- LaScHfPt2 in I-4m2, Zr substituting for Hf, 20% Zr: vdW-DF3-opt1 density of states within about 0.4 eV of the Fermi level 0.828 states/eV per atom
- V7Rh in I4/mmm, (100) surface, 10.4 Å film: r2SCAN density of states within about 0.2 eV of the Fermi level 0.943 states/eV per atom
- Ga2Zn4Y(110) surface in Cmmm, no. 65, 3.9 Å slab: r2SCAN mean distance to the nearest neighbour 2.591 Å, distance between the film's outermost nuclei 2.836 Å, shortest distance between two atoms 2.493 Å
- Ga2InHg3Te3I3 in P31m, no. 157: rVV10 hole mass (harmonic mean over directions) 0.280 m_e, shear modulus (Hill average) 11.20 GPa, Young's modulus (Hill average) 29.00 GPa, highest zone-centre vibration of the computed cell 221.6 cm⁻¹, energy of mixing from HgGaTeI and HgInTeI in the P3m1 structure 0.553 meV/atom, Poisson's ratio (Hill average) 0.295
- CdHg2Zn2Te5 in C2, (100) surface, 20.0 Å film: PBEsol surface energy 0.46 J/m²
- ordered Ga0.375Al0.625As in Cm, no. 8, neutral Al vacancy (site 4 of 4), supercell of 32 atoms: r2SCAN mean outward shift of the defect site's first shell of neighbours -0.072 Å, largest shift of a host atom 0.094 Å
- GeSi7C7Sn in P3m1, no. 156, Al-on-Si substitution (site 4 of 7), 1 of 21 replaced: PET-OMat-S (machine-learned potential) substitution energy -0.84 eV
- AlCu2Ag in Pmmn, no. 59: PBEsol+D3(BJ) density of states within about 0.2 eV of the Fermi level 0.329 states/eV per atom
- WSi3O8 in Immm, no. 71: PET-OMAD-S (machine-learned potential) elastic Debye temperature 813.0 K
- InCuPdTi(110) surface in F-43m, no. 216, 11.1 Å slab: LDA work function 4.63 eV
- ordered Cd0.6Zn0.4Te in I-4m2, no. 119: rev-vdW-DF2 hole mass (harmonic mean over directions) 0.146 m_e
- PbCd4S3Se2 in C2/m, As substituting for Se, 1 in 10: r2SCAN lattice constant a 13.24 Å, lattice constant b 3.977 Å, lattice constant c 9.783 Å, mean distance from the doped site to its 6 nearest neighbours 2.800 Å, change in volume per atom -0.348 %